DFT results

r2SCAN gives an O vacancy holding one H (charge 0; as H on metal; the missing O was bonded to 1 In and 2 Zn; nearest metals Zn at 1.9 Å, In at 2.4 Å, Zn at 2.9 Å, Ga at 3.1 Å and Ga at 3.4 Å) in underdense amorphous InGaZnO4 of density 5.24 g/cm³ (remark: not checked against measurements; a learned potential made the glass; the structure isn't a minimum in HSE06; this form is never the stable one in HSE06) an In, Ga and H hyperfine-induced ESR width (SD of the full spectrum about its centre) of 49.7 mT, a square root of the second central moment of the full EPR spectrum due to In, Ga and H hyperfine interactions without the nucleus contributing most of 33.8 mT and an unpaired-spin participation ratio relative to the cell size (about 170 atoms) of 0.043.